Pt4Cu (I4/m), (110) surface, 12.9 Å film; r2SCAN+rVV10; E_vac − EF 5.4 eV
BaSr2Zn, (110) film, around 8 Å in thickness, indices relative to the ordered structure's axes, outermost Ba exchanged for Ca; DFT (r2SCAN); E_vac − EF 2.6 eV
ScZr2N3 (#164), (10-10) surface, thickness t = 11.1 Å; DFT (PBEsol); E_vac − EF 4.0 eV
Ba2Sr2Zn, (001) film, around 13 Å in thickness, indices relative to the ordered structure's axes, outermost Sr exchanged for Eu; hybrid DFT (HSE06); E_vac − EF 2.5 eV